tetragonal LiBa2 [I4/mcm] was studied in DFT-PBEsol, where its bulk modulus equals 10 GPa.

Cd3Hg2STe4 [R3m] was studied in PET-OMAD-S (machine-learned potential), where its bulk modulus equals 42 GPa.

trigonal AgAuBr6 [P312] was studied in DFT (LDA), where its bulk modulus equals 47 GPa.

monoclinic Ga2Cu2MgS5 [Cm] was studied in PET-OMat-S (machine-learned potential), where its bulk modulus equals 70 GPa.

rhombohedral In4BAs4Sb [R3m] was studied in SevenNet-0 (machine-learned potential), where its bulk modulus equals 46 GPa.

Within PET-MAD-S 1.6 (machine-learned potential), Zn2ZrO4 [Fd-3m] is found to have a bulk modulus of 167 GPa.

monoclinic HgCu2SiSTeSe2 [Cm] was studied in PET-OMat-S (machine-learned potential), where its bulk modulus equals 57 GPa.

monoclinic GaLaSe2 [P2_1] was studied in DFT-PBEsol, where its bulk modulus equals 58 GPa.

Ta5Cu [C2/m] was studied in DFT-PBEsol, where its bulk modulus equals 202 GPa.

Within SevenNet-0 (machine-learned potential), orthorhombic Pd2PtTi [Cmcm] is found to have a bulk modulus of 178 GPa.

orthorhombic Ag2MgSiS4 [Pmn2_1] was studied in DFT (r2SCAN), where its bulk modulus equals 60 GPa.

cubic Al3Rh [Pm-3n] was studied in SOGGA11, where its bulk modulus equals 125 GPa.

In4NP2As [Amm2] was studied in PET-OMAD-S (machine-learned potential), where its bulk modulus equals 69 GPa.

rhombohedral WHfAg2O6 [R-3] was studied in DFT-PBEsol, where its bulk modulus equals 187 GPa.

Within DFT-PBEsol, orthorhombic Ni2TaZr3 [Fmm2] is found to have a bulk modulus of 152 GPa.

RhPt [P4/nmm] was studied in PET-OMAD-S (machine-learned potential), where its bulk modulus equals 282 GPa.